{"formula": "cubic calcium zirconium oxide", "sg": "Pm-3m", "xc": "DFT (PBE)", "mean electron mass [m_e]": 0.52}
{"formula": "tetragonal ordered PbHf0.5Zr0.5O3", "sg": "P4/mmm", "case": "lattice parameters set to Pb2HfTiO6 values", "xc": "DFT (PBEsol)", "mean electron mass [m_e]": 0.25}